DFT results

compound; symmetry; system; method; remark; f_res,min from the phonon scattering phase shifts, sharp or broad resonance [THz]
ZnInGaO4; R3m; Au on Zn's site, ordered model, charge +1; HSE06 (partly with r2SCAN force constants) + T-matrix; "not checked against measurements; the defect's scattering is probably a little low; a charged defect's resonance can depend on the cell's size; the real, disordered material conducts heat much less well"; 2.1
wurtzite AlN; P63mc; interstitial Fe, charge +1, 3 unpaired electrons; HSE06 (partly with r2SCAN force constants) + T-matrix; "not checked against measurements; the defect's scattering is probably a little low; a charged defect's resonance can depend on the cell's size; leaves out scattering by the defect's spin or reorientation"; 5.1
3C-silicon carbide; F-43m; B interstitial, charge +3; PBEsol (partly with r2SCAN force constants) + T-matrix; "not checked against measurements; the defect's scattering is probably a little low; a charged defect's resonance can depend on the cell's size"; 12
silicon (Si); -; substitutional F, neutral, 1 unpaired electron, F relaxed off the site, like an interstitial beside a vacancy; HSE06 (partly with r2SCAN force constants) + T-matrix; "not checked against measurements; leaves out scattering by the defect's spin or reorientation; rough, as its spin state depends on the k-points; rough, as an atom is too loosely held to be harmonic"; 2.1
zinc-blende GeSi; F-43m; Si-site Ru, ordered model, neutral; r2SCAN + T-matrix; "not checked against measurements; the real, disordered material conducts heat much less well"; 2.4
C; Fd-3m; Cu on C's site, neutral, 3 unpaired electrons; r2SCAN + T-matrix; "not checked against measurements; leaves out scattering by the defect's spin or reorientation"; 7.2
α-aluminum oxide; R-3c; O-site H, charge +1; PBEsol (partly with r2SCAN force constants) + T-matrix; "not checked against measurements; the defect's scattering is probably a little low; a charged defect's resonance can depend on the cell's size"; 10
magnesium oxide (MgO); -; Mg-site Pt, neutral, 2 unpaired electrons; PBEsol (partly with r2SCAN force constants) + T-matrix; "not checked against measurements; leaves out scattering by the defect's spin or reorientation"; 3.2
germanium (Ge); -; Li interstitial, charge +1; PBEsol (partly with r2SCAN force constants) + T-matrix; "not checked against measurements; the host's gap nearly or wholly closes in this functional"; 3.3
cubic boron arsenide; F-43m; B-site Mo, charge -1; r2SCAN + T-matrix; not checked against measurements; 3.2
gallium nitride (GaN); -; N-site P, neutral; HSE06 (partly with r2SCAN force constants) + T-matrix; not checked against measurements; 4.2
boron nitride (BN); F-43m; B-site Al, neutral; PBEsol (partly with r2SCAN force constants) + T-matrix; not checked against measurements; 11
zinc oxide (ZnO); -; O-site As, charge -1; PBEsol (partly with r2SCAN force constants) + T-matrix; "not checked against measurements; the defect's scattering is probably a little low; a charged defect's resonance can depend on the cell's size"; 1.9
cubic indium(III) oxide; -; In-site Li, C2-symmetric In site, charge +1, 1 unpaired electron; r2SCAN + T-matrix; "not checked against measurements; the defect's scattering is probably a little low; a charged defect's resonance can depend on the cell's size; leaves out scattering by the defect's spin or reorientation; rough, as an atom is too loosely held to be harmonic"; 3.8
β-gallium(III) oxide; C2/m; O-site As, threefold (two tetrahedral Ga neighbors) O site, charge -1, As relaxed off the site; r2SCAN + T-matrix; "not checked against measurements; the defect's scattering is probably a little low; a charged defect's resonance can depend on the cell's size"; 2.4
zinc-blende InAs; F-43m; Ni on In's site, neutral, 3 unpaired electrons; PBEsol (partly with r2SCAN force constants) + T-matrix; "not checked against measurements; leaves out scattering by the defect's spin or reorientation; the change in the bonds probably reaches beyond the atoms calculated; from a small supercell, whose images affect the defect strongly; the host's gap nearly or wholly closes in this functional; sensitive to a small gap between the defect's levels"; 2.1